We ran r²SCAN on the (1-12) facet of O1 Zn1 Zr6 (space group P-1, no. 2) and found that its workfunction is 3.59 eV.

When the (001) surface of LaTi6O12 (space group C2/m) is calculated with r²SCAN, the workfunction is 2.55 eV.